DFT results

We ran r2SCAN on monoclinic NaGa(SeO4)2 in C2/m and found that its m*h,b is 1.4 m_e, its hole mass mh at 18 degrees from [10−1] is 1.8 m_e and its hole mass mh at 11 degrees from [101] is 19 m_e. When Au2Zn2Ga in Pmmn is calculated with r2SCAN, the imaginary dielectric function ε2 (interband only) at 3 eV is 11 and the imaginary dielectric function ε2 (interband only) at 5 eV is 3.9. We ran r2SCAN on tetragonal TiPt9Ga2 in P4/mmm and found that its volume is 15 Å³ per atom. When tetragonal TaNb14In in P4/mmm is calculated with r2SCAN, the imaginary dielectric function ε2 (interband only) at 0.5 eV is 110, the imaginary dielectric function ε2 (interband only) at 0.75 eV is 70, the imaginary dielectric function ε2 (interband only) at 1 eV is 61, the imaginary dielectric function ε2 (interband only) at 1.25 eV is 39, the imaginary dielectric function ε2 (interband only) at 1.5 eV is 33 and the imaginary dielectric function ε2 (interband only) at 2 eV is 22. We ran r2SCAN on rhombohedral CsK2SbF6 in R3 and found that its me* (∥ ab) is 1.4 m_e and its electron mass parallel to the c-axis is 0.94 m_e. When La7RhPt4 in Cm is calculated with r2SCAN, the NN La–Rh separation is 2.86 Å and the NN La–Pt separation is 2.93 Å. We ran HSE06 on RbTlY2S4 in P-6m2 and found that its calculated direct band gap is 3.66 eV, its calculated band gap in the presence of spin-orbit coupling is 2.48 eV and its calculated lowest direct bandgap including spin-orbit interaction is 3.58 eV. We ran r2SCAN on SrAu in Pnma and found that its ρλ product along the least favorable axis is 29.8 ×10⁻¹⁶ Ω m². We ran r2SCAN on trigonal Pa2H2SeS in P-3m1 and found that its unscreened intraband plasma energy is 1.83 eV, its minimum unscreened ħω_p over polarizations is 1.09 eV, its ħω of the lowest plasmon is 18.26 eV, its solar-weighted absorptance of an optically thick sample is 57 %, its daylight transmittance of a 10 nm film is 55 % and its bandwidth of hyperbolic dispersion is 0.00 eV. When monoclinic Ba4PtAg2 in C2/m is calculated with r2SCAN, the mean Bader charge on barium atoms is 0.95 e, the mean Bader charge on platinum atoms is -1.78 e and the mean Bader charge on silver atoms is -1.02 e. We ran r²SCAN+rVV10 on monoclinic Cs2BaNpSe4 in P2/m and found that its effective DOS Nv (T = 300 K) is 2.3e+19 cm⁻³, its E(VB) − E(VB−1) in the spin channel of the valence-band maximum is 0.18 eV and its ΔE to VB top of opposite spin is 0.34 eV. We ran r2SCAN on monoclinic LaMg3Cu in P2_1/m and found that its imaginary dielectric function ε2 (interband only) at 0.5 eV is 109, its imaginary dielectric function ε2 (interband only) at 0.75 eV is 69, its imaginary dielectric function ε2 (interband only) at 1 eV is 52, its imaginary dielectric function ε2 (interband only) at 1.25 eV is 35, its imaginary dielectric function ε2 (interband only) at 1.5 eV is 28 and its imaginary dielectric function ε2 (interband only) at 2 eV is 17. When monoclinic Rb4HgBr7 in C2/m is calculated with r²SCAN+rVV10, the Rb 4p electron count per atom (filled states) is 6.0, the band center ε_4p − EF of occupied Rb states is -10.49 eV, the Hg 5d electron count per atom (filled states) is 9.9, the band center ε_5d − EF of occupied Hg states is -7.23 eV, the Br 4p electron count per atom (filled states) is 5.6 and the band center ε_4p − EF of occupied Br states is -2.38 eV. We ran r2SCAN on SrMg9Ag2 in I41/amd and found that its real permittivity ε′ at 633 nm is -19 and its imaginary dielectric function ε2(633 nm) is 15. We ran r2SCAN on monoclinic Ag6Au2In in C2/c and found that its In 5p electron count per atom (filled states) is 2.6 and its band center ε_5p − EF of occupied In states is -3.57 eV. When Ba3CaGa4 in C2/m is calculated with r2SCAN, the avg. Bader vol. (Ba) is 35.8 Å³, the avg. Bader vol. (Ca) is 22.0 Å³ and the avg. Bader vol. (Ga) is 41.0 Å³.